PET-OMat-S (machine-learned potential) run on ordered Ta0.5Nb0.5S2 (C2/m) (remark: doubtful: it includes the strain energy of another functional's geometry) finished: enthalpy of mixing ΔH_mix from the P63/mmc end members TaS2 and NbS2 = -1.898 meV per atom